DFT results

[optB88-vdW] ordered PtS0.8Se1.2 in No. 164, neutral native S interstitial (S_i), 45-atom supercell, elemental reference states (remark: doubtful: it includes the strain energy of another functional's geometry): formation energy = 1.48 eV